Calculations on NaGaCl2 (space group Cmcm) with r²SCAN+rVV10 yield an E_form of -1.44 eV/atom.

With r²SCAN, we obtain for EuNiSi2 (space group Cmcm) a calculated energy band gap of 0.00 eV.